Calculated properties

At the r²SCAN+rVV10 level, α-titanium phosphate (Ti(HPO4)2·H2O) shows a hole effective mass along the b axis of 3.4 m_e and an effective mass of holes at 3° to the a-axis of 32 m_e. At the r²SCAN level, ScMg2ZrCu2Au2 (P-4m2) shows a K_0 of 106 GPa. At the r²SCAN level, CdZn(SeCN)4 (No. 82) shows a principal component of the electric field gradient at the selenium site of 55.0 ×10²¹ V/m² and an EFG asymmetry parameter η at the Se site of 0.45. At the r²SCAN level, La3RhAl3Si2 (P-62m) shows a principal component of the electric field gradient at the lanthanum site of -3.86 ×10²¹ V/m², an EFG asymmetry parameter η at the La site of 0.59, a magnitude of e²qQ/h at the La site of 19.2 MHz, a highest La NQR frequency of 3.96 MHz, a principal component of the electric field gradient at the rhodium site of 2.40 ×10²¹ V/m² and an EFG asymmetry parameter η at the Rh site of 0.00.